Simulation summary

1. gas-phase dissociative electron attachment e⁻ + MoCpCl(CO)2 → MoCp(CO)2 + Cl⁻: B2GP-PLYP-D3(BJ)//ωB97X-D3(BJ) (remark: not checked against measurements; a ground state's spin is unsure) thermochemical threshold energy at 0 K 0.49 eV
2. dissociative electron ionisation of an isolated CHF2O molecule giving neutral CHF2, O⁺ and 2 outgoing electrons, parent molecule: difluoromethoxy radical: B2GP-PLYP-D3(BJ)//ωB97X-D3(BJ) (remark: not checked against measurements) thermochemical threshold energy at 0 K 17.76 eV
3. electron-impact dissociative attachment of CF3CHF gas forming CF3CF and H⁻, parent molecule: 1,2,2,2-tetrafluoroethyl radical: CCSD(T)//ωB97X-D3(BJ) (remark: not checked against measurements) thermochemical threshold energy at 0 K 3.33 eV
4. gas-phase dissociative electron attachment e⁻ + C5F10O → i-C3F7 + CF3CO⁻, parent molecule: perfluoro(3-methyl-2-butanone): B2GP-PLYP-D3(BJ)//ωB97X-D3(BJ) (remark: not checked against measurements) thermochemical threshold energy at 0 K 1.72 eV
5. gas-phase dissociative electron attachment e⁻ + SnMe2(NH2)2 → SnMe2(NH2)⁻ + NH2: PBE0-D3(BJ)//ωB97X-D3(BJ) (remark: not checked against measurements) thermochemical threshold energy at 0 K 1.56 eV
6. gas-phase dissociative ionization e⁻ + Fe(CO)3(NMe3) → Fe(CO)3⁺ + NMe3 + 2 e⁻: r2SCAN-D4//ωB97X-D3(BJ) (remark: not checked against measurements) thermochemical threshold energy at 0 K 9.33 eV
7. the gas-phase dissociative electron attachment e⁻ + GeI2 → GeI + I⁻: r2SCAN-D4//ωB97X-D3(BJ) (remark: not checked against measurements) thermochemical threshold energy at 0 K -0.27 eV
8. the gas-phase dissociative electron attachment e⁻ + Zn(OH)(iPr-amd) → Zn(iPr-amd)⁻ + OH, iPr-amd: N,N'-diisopropylacetamidinato: B2GP-PLYP-D3(BJ)//ωB97X-D3(BJ) (remark: not checked against measurements) thermochemical threshold energy at 0 K 3.31 eV